Simulation summary

At the HSE06 level, BiAlO$_{3}$ (R$\bar{3}$) shows a net magnetic moment μ of 0.00 μB/atom.